According to r2SCAN+rVV10, Ni11Ge2Se4 (P4mm) has a states at the Fermi level of 0.45 per eV per atom.
At the DFT-r2SCAN level, orthorhombic InAg₂Ca₆ (Immm) shows a states at the Fermi level of 0.65 per eV per atom.